DFT results

formula & case & theory & Hirshfeld charge on the Sn atom [e] & Hirshfeld charge on each lone H on the central Sn [e] & Hirshfeld charge on the bis(trimethylsilyl)amido ligand [e] & Hirshfeld spin population on the Sn atom & Hirshfeld spin population on each lone H on the central Sn & Hirshfeld spin population on the bis(trimethylsilyl)amido ligand \\
\hline
gaseous SnH3(hmds)⁺ & doublet, cation of: (bis(trimethylsilyl)amido)trihydridotin & ωB97X-D3(BJ) & 0.55 & -0.04 & 0.59 & 0.02 & 0.01 & 0.96 \\